Calculated properties

Al2Na2SSe5Si2Te2 in P-1, No. 2
functional: HSE06
theoretical smallest direct band-gap energy E_g,dir: 2.39 eV
theoretical band-gap energy (incl. SOC): 2.27 eV

CoHo3I3 in P2_1/m, No. 11
functional: r²SCAN
D_calc: 7.16 g/cm^3
energy relative to competing phases: -2 meV/atom
total DOS at the Fermi energy: 0.31 per eV per atom